Computed values

monoclinic ordered SrPdSb0.5As0.5 [C2/m] by AM05 (remark: doubtful: it includes the strain energy of another functional's geometry) => formation enthalpy -0.89 eV/atom
AuAlS2 [R-3m] by DFT-PBEsol (remark: without LO-TO splitting) => highest Γ-point phonon frequency 473 cm⁻¹